DFT results

r²SCAN run on amorphous InGaZnO4 of low density (5.24 g/cm³), Ga atom (bonded to 4 O; 3.78 Å from the defect) at an O vacancy holding one H (charge -1; as H on metal; the missing O was bonded to 2 Ga and 1 Zn; nearest metals Ga at 1.7 Å, Ga at 1.8 Å, Zn at 3.1 Å, Zn at 3.3 Å and In at 3.4 Å) (remark: such values missed their lab check; a learned potential made the glass; metals trap two of the electrons, and in HSE06 such forms are almost never as stable as charge +1) finished: quadrupole coupling C_Q of ⁷¹Ga = -13.8 MHz, field-gradient asymmetry η = 0.33